{"formula": "CaAgZnSi2", "sg": "I-4m2, no. 119", "case": "Cd_Ag, substituted fraction x = 1/5", "xc": "r2SCAN", "a [Å]": 4.208, "lattice constant c [Å]": 10.52, "average distance from the impurity site to the 4 nearest atoms [Å]": 2.614, "ΔV_atom/V_atom [%]": 1.237}
{"formula": "δ′-NbN", "sg": "P63/mmc", "case": "Cu substituting for Nb, 1 in 18", "xc": "r2SCAN", "a [Å]": 2.974, "lattice constant c [Å]": 5.542, "average distance from the impurity site to the 6 nearest atoms [Å]": 2.273, "ΔV_atom/V_atom [%]": -0.423}
{"formula": "ZrAgZn2", "sg": "P4/mmm, no. 123", "xc": "r2SCAN", "a [Å]": 3.128, "lattice constant c [Å]": 6.904}
{"formula": "Fe3Al2Si3", "sg": "P-1", "case": "Sn substituting for Si (11-fold site), 8.33% Sn", "xc": "HSE06", "a [Å]": 4.579, "unit cell dimension b [Å]": 6.287, "lattice constant c [Å]": 7.438, "average distance from the impurity site to the 11 nearest atoms [Å]": 2.613, "ΔV_atom/V_atom [%]": 2.882}
{"formula": "Mg5Sb", "sg": "Cmmm, no. 65", "xc": "r2SCAN", "a [Å]": 4.382, "unit cell dimension b [Å]": 14.03, "lattice constant c [Å]": 4.405, "crystallographic density D_x [g/cm3]": 2.985, "average distance from each atom to its closest neighbor [Å]": 3.107, "shortest interatomic distance d_min [Å]": 3.107}
{"formula": "Ga6N2PAs3", "sg": "P1, no. 1", "case": "O_N (site 2 of 2), substituted fraction x = 1/4", "xc": "r2SCAN", "a [Å]": 3.822, "unit cell dimension b [Å]": 6.414, "lattice constant c [Å]": 9.769, "average distance from the impurity site to the 4 nearest atoms [Å]": 2.249, "ΔV_atom/V_atom [%]": 2.296}
{"formula": "hexagonal yttrium indium oxide", "sg": "P6_3cm, no. 185", "case": "La_Y (site 2 of 2), substituted fraction x = 1/6", "xc": "r2SCAN", "a [Å]": 6.339, "lattice constant c [Å]": 12.30, "average distance from the impurity site to the 7 nearest atoms [Å]": 2.475, "ΔV_atom/V_atom [%]": 1.860}
{"formula": "MgMn2Rh3", "sg": "P4/mmm", "xc": "r2SCAN", "a [Å]": 3.034, "lattice constant c [Å]": 9.202, "crystallographic density D_x [g/cm3]": 8.683, "average distance from each atom to its closest neighbor [Å]": 2.621, "shortest interatomic distance d_min [Å]": 2.604}